Calculated properties

GaAgZr (space group #194) by optB88-vdW => volume 18.4 Å³/atom
ScYSe (space group #129) by r2SCAN meta-GGA => volume 21.9 Å³/atom
TaZrHfSe₆ (space group #146) by r2SCAN+D3(BJ) => volume 24.0 Å³/atom
ordered TiSi₁.₂₅Ge₀.₇₅ (space group #8) by DFT (PBEsol) => volume 14.6 Å³/atom